Computed values

crystal & case & theory & remark & O 1s BE shift (initial state only) vs. mean O BE of the defect-free film [eV] & O 1s BE shift (initial state only, same atom, defective minus pristine) [eV] \\
\hline
non-crystalline InGaZnO$_4$ formed by cooling at 3 kelvin per picosecond & O atom (bonded to 2 In and 2 Ga; 3.97 Å from the defect) at an O vacancy (charge +2; the missing O was bonded to 2 In and 1 Ga; nearest metals In at 2.5 Å, In at 2.6 Å, Ga at 2.6 Å, Ga at 3.2 Å and Zn at 3.2 Å) & DFT (r2SCAN) & not checked against measurements; a learned potential made the glass; without the cell's charged background, about 0.2 eV higher per unit of positive charge; with the core hole its sign may differ & 0.56 & 0.34 \\